DFT results

Q: What does r2SCAN+D3(BJ) give for CO2 (No. 15) (at 1.5 GPa)?
A: The theoretical lowest direct bandgap is 7.406 eV.

Q: What does DFT (r2SCAN) give for AlO4V (No. 63)?
A: The volume is 11 A^3/atom.

Task: estimate the DFT (LDA) result for a 2D form of S2Ti.
Answer: theoretical energy band gap 0.0 eV

Task: estimate the DFT (LDA) result for BiO2Y2 (No. 139) (at 5 GPa).
Answer: DOS near EF (about ±0.2 eV) 0.116 states/eV per atom

Task: estimate the B3LYP result for Cl2O (No. 141) (at 0.5 GPa).
Answer: theoretical energy band gap 3.0 eV

Q: What does DFT (PBEsol) give for Au4In3Sn3 (No. 156) (remark: doubtful)?
A: The DOS near EF (about ±0.2 eV) is 0.298 states/eV per atom.

Task: estimate the hybrid DFT (HSE06) result for Ba3FInO4 (No. 140).
Answer: theoretical lowest direct bandgap 4.779 eV

Q: What does DFT (r2SCAN) give for Fe4NiPt4 (No. 139) (at 16 GPa)?
A: The net magnetic moment μ is 1.6 μB/atom.

Task: estimate the r2SCAN+D4 result for Ga4Se3Te (No. 186) (+1% uniaxial strain along [1-100]).
Answer: reciprocal of the direction-averaged inverse hole effective mass 0.221 m₀

Q: What does hybrid DFT (HSE06) give for AgI4Li3 (No. 25)?
A: The mass density is 3.926 g/cm^3 and the nearest-neighbor distance averaged over all atoms is 2.783 Å.

Task: estimate the r2SCAN+rVV10 result for S6Sn2W (No. 12) (-1% uniaxial strain along [010]).
Answer: theoretical energy band gap 0.0 eV

Task: estimate the PBEsol+SOC result for CoIrRu (No. 156).
Answer: DOS near EF (about ±0.2 eV) 1.043 states/eV per atom, largest on-site spin moment 1.518 μB and maximum absolute local orbital moment 0.090 μB

Task: estimate the r2SCAN50+SOC result for Br3C3N3 (No. 15) (on the lattice of C3Cl3N3).
Answer: theoretical energy band gap 7.1 eV

Task: estimate the DFT (LDA) result for Hf2Se10V2W (No. 164) (remark: doubtful).
Answer: G_Hill 34.41 GPa, Young's modulus (Voigt–Reuss–Hill average) 82.44 GPa, second-order elastic constant C11 125.9 GPa, second-order elastic constant C12 15.81 GPa, second-order elastic constant C13 23.93 GPa and second-order elastic constant C33 55.27 GPa

Q: What does r2SCAN+rVV10 give for AlB5N3Sb3 (No. 38)?
A: The volume is 15 A^3/atom.

Task: estimate the PBEsol+DMFT result for AgBa2Fe2N3 (No. 9).
Answer: long-time d-shell moment in the paramagnet (maximum over sites) 3.212 μB and largest instantaneous d-electron local moment 3.369 μB

Task: estimate the PET-OMat-S (machine-learned potential) result for CdCu2Sc4Zn (No. 166) (+0.75% biaxial strain in the (0001) plane).
Answer: volume 19 A^3/atom

Q: What does DFT (r2SCAN) give for F6FeGaRb (No. 149) (+3.6% shear strain between [0001] and [1-100])?
A: The net magnetic moment μ is 0.4 μB/atom.

Q: What does DFT (r2SCAN) give for C3Pb5Si4 (No. 6) (at 2 GPa)?
A: The lattice parameter a is 7.251 Å, the lattice parameter b is 3.886 Å, the lattice parameter c is 9.519 Å, the mass density is 7.337 g/cm^3, the nearest-neighbor distance averaged over all atoms is 2.089 Å and the shortest C–neighbor distance in the first coordination shell is 1.357 Å.

Q: What does PBEsol+DMFT give for AgI4Ni (No. 5) (+3% shear strain between [010] and [100])?
A: The long-time d-shell moment in the paramagnet (maximum over sites) is 0.458 μB, the largest instantaneous d-electron local moment is 1.052 μB and the quasiparticle mass renormalisation is 1.400.

Q: What does optB88-vdW give for ClCs2F5NaV (No. 107) (spins ferromagnetic)?
A: The net magnetic moment μ is 0.2 μB/atom.

Task: estimate the SevenNet-l3i5+D3(BJ) (machine-learned potential) result for Ba3Bi4Cu2Mg2 (No. 164) (-1% biaxial strain in the (0001) plane).
Answer: volume 31 A^3/atom

Q: What does DFT (LDA) give for ZrNBr (R-3m)?
A: The second-order elastic constant C33 is 50.42 GPa, the second-order elastic constant C44 is 12.71 GPa and the polycrystalline Poisson's ratio ν (Hill average) is 0.293.

Task: estimate the DFT (r2SCAN) result for MnS2Te2Zn3 (No. 166).
Answer: DOS near EF (about ±0.2 eV) 0.202 states/eV per atom, spin polarization P close to the Fermi level 4.81 % and largest on-site spin moment 4.454 μB

Q: What does mBEEF give for Ag2CoSiTe4 (No. 121) (+0.8% biaxial strain in the (001) plane)?
A: The net magnetic moment μ is 0.4 μB/atom.

Task: estimate the hybrid DFT (HSE06) result for CoPt5 (No. 12) (at 16 GPa).
Answer: volume 14 A^3/atom

Task: estimate the hybrid DFT (HSE06) result for AuInMg2S4 (No. 121) (+3% biaxial strain in the (001) plane, other dimensions held).
Answer: theoretical energy band gap 2.1 eV

Q: What does hybrid DFT (HSE06) give for HfIn2Pt12Zr (No. 139) (+1.5% biaxial strain in the (110) plane)?
A: The DOS near EF (about ±0.4 eV) is 0.398 states/eV per atom, the ΔE vs. the undeformed cell is 5.388 meV/atom and the average in-plane normal stress (+ tensile, − compressive) is 3.244 GPa.

Q: What does PBEsol+D3(BJ) give for Rb2SnH5F (I4mm) (+2.25% uniaxial strain along [100])?
A: The theoretical lowest direct bandgap is 2.070 eV.

Q: What does MACE-MPA-0+D3(BJ) (machine-learned potential) give for Ruddlesden-Popper O4SnSr2 (No. 139)?
A: The formation energy is -2.7 eV per atom.

Q: What does DFT (r2SCAN) give for CdCs2F4 (No. 139)?
A: The formation energy is -2.8 eV per atom.

Q: What does AM05 give for PtRhV2 (No. 123)?
A: The DOS near EF (about ±0.2 eV) is 0.955 states/eV per atom and the mean Fermi velocity ⟨vF⟩ is 3.840 10⁵ m/s.